Computed values

At the r2SCAN level, NbW4Mo in C2/m (-3% uniaxial strain along [010]) (remark: without LO-TO splitting) shows a highest zone-center phonon of 272 cm-1.
At the HSE06 level, Cl2 Cu2 I2 Zn1 in Cmm2, no. 35 shows a volume of 27.5 Å³/atom.
At the mBJ level, Ga2 S5 Sb2 Se1 in C2, no. 5 shows a theoretical smallest direct gap of 1.930 eV.
At the rSCAN level, β-BaZn₂As₂ shows a density of states within about 0.2 eV of the Fermi level of 0.015 states/eV per atom.